First-principles data

formula	case	method	remark	mean effective coordination number of Ti	mean bond length of Ti [Å]	mean Bader charge of Ti [e]	mean change in the bond vectors far from the dopants [Å]
polar o-phase (Pca21) Hf0.5Zr0.5O2 (100) film with 6 layers of metal ions and vacuum on both sides	polar axis c, Hf and Zr in alternate planes, 1×2 cell, bare, doped with 1 Ti for Hf per 51 Å² cell, dopants in the second cation layer at the face with the lower vacuum level before doping	r²SCAN+rVV10	not checked against measurements	5.2	1.948	2.33	0.01